Within DFT-r2SCAN, substitutional Ta on the W site (TaW) in 2H-Se₂W (2H polytype, at the measured lattice, charge -1, atom: Se with 2 W at 2.53 Å and 1 Ta at 2.56 Å, 2.6 Å from the defect) is found to have a Bader charge of Se (ground state) of -0.63 e and a change in the Bader charge of Se (from the perfect crystal) of -0.09 e.